## tetragonal ordered BaCd₂PSb₀.₅As₀.₅ (#107)
DFT-PBEsol results
formation energy per atom: -0.47 eV/atom

## trigonal InGa₅P₅Sb (#156)
vdW-DF3-opt1 results
formation energy per atom: -0.26 eV/atom

## trigonal Sr₂H₃Br (#164)
SOGGA results
formation energy per atom: -1.03 eV/atom

## orthorhombic TiNb₂TaC₄ (#25)
PET-OMat-S (machine-learned potential) results
formation energy per atom: -0.67 eV/atom

## hexagonal La₂PtRhP₂ (#187)
SevenNet-l3i5 (machine-learned potential) results
formation energy per atom: -1.33 eV/atom

## trigonal InGa₃N₃As (#156)
PET-OMAD-S (machine-learned potential) results
formation energy per atom: -0.17 eV/atom

## tetragonal CsInTe₂ (#119)
PET-OMat-S (machine-learned potential) results
formation energy per atom: -0.71 eV/atom

## tetragonal SrPd₂Si₂ (#139)
TPSS results
formation energy per atom: -0.71 eV/atom

## monoclinic Cu₂ZrSeS₂ (#8)
hybrid DFT (HSE06) results
formation energy per atom: -1.01 eV/atom

## Ca2AlC4 (I4/mmm)
SevenNet-0 (machine-learned potential) results
formation energy per atom: 1.39 eV/atom

## orthorhombic Ga₄NP₂As (#38)
PET-OMAD-S (machine-learned potential) results
formation energy per atom: -0.25 eV/atom

## monoclinic NaLaSeS (#12)
r2SCAN+D3(BJ)-ATM results
remark: doubtful: it includes the strain energy of another functional's geometry
formation energy per atom: -2.11 eV/atom

## KTlLi3I5 (Cm)
MACE-MPA-0 (machine-learned potential) results
formation energy per atom: -1.28 eV/atom

## monoclinic ordered In₀.₅Ga₀.₅Te₀.₂₅Se₀.₂₅S₀.₅ (#8)
SCAN results
remark: doubtful: it includes the strain energy of another functional's geometry
formation energy per atom: -0.57 eV/atom

## trigonal ScInWO₆ (#163)
r2SCAN+D3(BJ)-ATM results
formation energy per atom: -2.63 eV/atom

## trigonal ordered HfTa₀.₅Nb₀.₅N₂ (#156)
r2SCAN+rVV10 results
formation energy per atom: -1.66 eV/atom

## triclinic ordered K₀.₂₅Rb₀.₇₅IBr₀.₅Cl₀.₅ (#1)
DFT-PBEsol results
formation energy per atom: -1.37 eV/atom

## tetragonal ordered Cs₀.₅Rb₀.₅CaP (#99)
DFT (r2SCAN) results
formation energy per atom: -0.97 eV/atom

## tetragonal CsAuC₂ (#131)
DFT (LDA) results
remark: doubtful: it includes the strain energy of another functional's geometry
formation energy per atom: 0.31 eV/atom

## rhombohedral KMg₄Sb₃ (#166)
hybrid DFT (HSE06) results
formation energy per atom: -0.57 eV/atom

## tetragonal NbZn₂Si (#123)
optB86b-vdW results
formation energy per atom: -0.15 eV/atom

## monoclinic ordered Cs₀.₅Rb₀.₅KAuBi (#6)
DFT-PBEsol results
formation energy per atom: -0.39 eV/atom

## Sn2Si5Ge (Pm)
DFT (r2SCAN) results
formation energy per atom: 0.11 eV/atom

## KRbI2BrCl (P1)
DFT (LDA) results
remark: doubtful: it includes the strain energy of another functional's geometry
formation energy per atom: -1.50 eV/atom